First-principles data

non-crystalline Si₃N₄ with 4.3 surface NH₂ and 4.3 surface NH per square nanometer, reaction N-H* + SiH3Cl → N-SiH3* + HCl, A = 1.16 nm² per cell by optB88-vdW//r²SCAN+rVV10 (remark: not checked against measurements; its edge-sharing tetrahedra may be unusually reactive; one patch of a glass that a learned potential made; the adsorbed by-product has given its proton to another atom; the slab has a lower form) -> reaction energy (from the separated reactants to the adsorbed products) -0.94 eV, desorption energy of the gaseous product 1.07 eV
otherwise clean GaAs(001)-β2(2×4), reaction Cl* + H* → HCl(g) (recombinative desorption) at a threefold atom at the trench's edge and the dimer atom that it bears (Ga-Cl and As-H), 2.55 nm² cell by RPBE//r²SCAN+rVV10 (remark: not checked against measurements) -> reaction energy (to the separated products) 0.82 eV, reaction energy (to the adsorbed products, before desorption) 0.87 eV, desorption energy of the gaseous product -0.04 eV
MoO(OH)Br₂* → MoO₂Br₂* + H* on Mo(111) by rev-vdW-DF2 (remark: this method puts whole depositions too far uphill) -> reaction energy (each species adsorbed separately) -0.91 eV
OH-terminated amorphous SiO₂ (4.1 OH nm⁻²), reaction Ru(tmm)(CO)3 → Ru(tmm)(CO)2* + CO (Ru(tmm)(CO)3 = tricarbonyl(trimethylenemethane)ruthenium) at a full inhibitor layer of HCOOH (bound by HCOOH + OH* → CHO2* + H2O; 4.1 per nm²), A = 1.45 nm² per cell by rev-vdW-DF2//r²SCAN+rVV10 (remark: not checked against measurements; one patch of a glass that a learned potential made; the separated products may be too high; the slab has a lower form) -> reaction energy (from the separated reactants to the separated products) 1.51 eV
CH₃N* → CH₂N* + H* on Ru(0001) by rev-vdW-DF2 (remark: not checked against measurements) -> reaction energy (each species adsorbed separately) -0.04 eV
CCHCHCCHC* → CCHCHC* + CHC* on Rh(111) precovered with 6.0 O atoms/nm², in-plane cell area 1.01 nm² by rev-vdW-DF2 (remark: not checked against measurements) -> reaction energy (each species adsorbed separately) 0.80 eV
dissociation of adsorbed CH₂NH into adsorbed CH₂ and NH on the Si-terminated Mo₃Si(110) surface by RPBE//rev-vdW-DF2 (remark: not checked against measurements) -> reaction energy (each species adsorbed separately) -0.12 eV
the reaction Al(C2H5)(Cp)* → Al(Cp)* + C2H5* on Al-terminated θ-CuAl2(001) by r²SCAN+rVV10//rev-vdW-DF2 (remark: this method puts whole depositions too far uphill; a bond is so stretched that an adsorbate may be little more than its pieces) -> reaction energy (each species adsorbed separately) 0.01 eV
BH₂* → BH* + H* on W(110) by r²SCAN+rVV10//rev-vdW-DF2 (remark: not checked against measurements) -> reaction energy (each species adsorbed separately) -0.06 eV
AlN(0001) with 75% of the surface Al atoms bearing NH₂ and 25% bearing NH₃, reaction NH2* + EtOH → OEt* + NH3 (EtOH = ethanol), A = 1.00 nm² per cell by optB88-vdW//r²SCAN+rVV10 (remark: not checked against measurements; the gaseous product is hardly bound there; the polar slab has an unscreened field) -> reaction energy (from the separated reactants to the adsorbed products) 2.41 eV
OH-terminated amorphous Al₂O₃ (7.2 OH nm⁻²), reaction C4H4N* + H2 → pyrrole + H* at a full inhibitor layer of pyrrole (bound by pyrrole + OH* → C4H4N* + H2O; 2.7 per nm²), A = 1.11 nm² per cell by ωB97M-V//r²SCAN+rVV10 (remark: r2SCAN+rVV10 missed its lab check on layers' densities and losses; one patch of a glass that a learned potential made; the slab has a lower form) -> reaction energy (from the separated reactants to the adsorbed products) 0.76 eV, reaction energy (from the separated reactants to the separated products) 1.54 eV, desorption energy of the gaseous product 0.78 eV
amorphous HfO2 with 6.7 OH per nm², reaction SiMe2(nBu)(NMe2) → SiMe2(nBu)* + NMe2* (SiMe2(nBu)(NMe2) = butyl(dimethylamino)dimethylsilane), 1.19 nm² cell by rev-vdW-DF2//r²SCAN+rVV10 (remark: not checked against measurements; one patch of a glass that a learned potential made) -> reaction energy (from the separated reactants to the adsorbed products) 0.48 eV
dissociation of adsorbed CpH into adsorbed Cp and H on Ni/Si-terminated NiSi(111) by RPBE//rev-vdW-DF2 (remark: not checked against measurements) -> reaction energy (each species adsorbed separately) -0.32 eV
O₃* → O₂* + O* on Pt(111) by rev-vdW-DF2 (remark: not checked against measurements) -> reaction energy (each species adsorbed separately) -1.66 eV
Zr₂Al₂O₇ in the amorphous state, reaction Al-O + NH3 → Al-NH2 + H-O of one molecule with one Al-O bond, breaking one 1.79 Å bond picked to give a low-energy product, where the target Al has 4 bonds to O and the outgoing O has 2 to Al and 1 to Zr, the breaking one meeting the others at 112° and 135° by PBE0-D3(BJ) on r²SCAN+rVV10 geometries (remark: the same calculation in r2SCAN+rVV10 missed its lab check on reaction energies; a learned potential made the glass; other bonds change too; the search is unsure in glasses with a metal; the attacked bond doesn't fully break) -> reaction energy (from the free gas and the empty glass, negative if favourable) -0.14 eV
amorphous WO3 with 4.1 OH per nm² (a model of tungsten's native oxide), reaction O-H* + MoOF4 → O-MoOF3* + HF, 1.46 nm² cell by optB88-vdW//r²SCAN+rVV10 (remark: not checked against measurements; one patch of a glass that a learned potential made) -> reaction energy (from the separated reactants to the adsorbed products) -0.65 eV, reaction energy (from the separated reactants to the separated products) 0.31 eV, reaction energy (from the separated reactants to the separated products, with the surface annealed) -0.18 eV, desorption energy of the gaseous product 0.96 eV
decomposition of adsorbed cyclo[CH₂CH₂CH₂CH₂CH₂CH₂] to adsorbed cyclo[CH₂CH₂CH₂CH₂CH₂CH] and adsorbed H on Si-terminated tetragonal WSi₂(112) by RPBE//rev-vdW-DF2 (remark: not checked against measurements) -> reaction energy (each species adsorbed separately) -0.61 eV
native-oxide model for ruthenium consisting of a disordered RuO₂ layer on Ru(0001) with 3.8 OH per square nanometre, reaction O-H* + Hf(NMe2)4 → O-Hf(NMe2)3* + HNMe2 (Hf(NMe2)4 = tetrakis(dimethylamido)hafnium) at a full inhibitor layer of acetic acid (bound by AcOH + OH* → C2H3O2* + H2O; 3.8 per nm²), less one molecule per cell,, A = 1.57 nm² per cell by rev-vdW-DF2//r²SCAN+rVV10 (remark: not checked against measurements; its electronic state is in doubt; one patch of a glass that a learned potential made; other bonds change too; the reference layer relaxed to a lower form) -> reaction energy (from the separated reactants to the adsorbed products) -1.85 eV, reaction energy (from the separated reactants to the separated products) -2.17 eV
CCCHCHO* → CCCHCO* + H* on Cu(111) by optB88-vdW//rev-vdW-DF2 (remark: not checked against measurements) -> reaction energy (each species adsorbed separately) 0.96 eV
loss of one I atom from adsorbed AlFI to the Al/Ni-terminated NiAl(110) surface, leaving AlF* and I* by r²SCAN+rVV10//rev-vdW-DF2 (remark: this method puts whole depositions too far uphill) -> reaction energy (each species adsorbed separately) -0.13 eV
Al(111) with a terrace F density of 0.9 per nm², etch step *Al + *F → AlF(g) (the Al is an adatom, and takes F from the terrace), surface area of 1.10 nm² per cell by RPBE//r²SCAN+rVV10 (remark: not checked against measurements) -> reaction energy (to the separated products) 0.43 eV, reaction energy (to the adsorbed products, before desorption) -0.12 eV, desorption energy of the gaseous product 0.55 eV, reaction energy (to the adsorbed product in its lowest form found) -0.60 eV, desorption energy of the gaseous product (from its lowest adsorbed form found) 1.03 eV
fragmentation of the cyclic adsorbate C(CH₂CH₃)(SiCl₂)CHCHCHCH into ethyl-Cp and SiCl₂ adspecies on the silicon-terminated (111) facet of CoSi₂ by r²SCAN+rVV10//rev-vdW-DF2 (remark: not checked against measurements) -> reaction energy (each species adsorbed separately) -0.22 eV
surface reaction CH₂CCHC(CH₂)OH(ads) → CH₂CCHC(CH₂)O(ads) + H(ads) on ScSi(010) with mixed Sc/Si termination (c < a < b) by rev-vdW-DF2 (remark: not checked against measurements) -> reaction energy (each species adsorbed separately) -1.14 eV
dissociation of SiCl₃N(C(CH₃)(NCH₃))(CH₃)* into SiCl₂N(C(CH₃)(NCH₃))(CH₃)* and Cl* on the Si-terminated (011) surface of MnP-type RhSi (axes b < a < c) by optB88-vdW//rev-vdW-DF2 (remark: not checked against measurements; a lower, chelated state may have been missed) -> reaction energy (each species adsorbed separately) -1.70 eV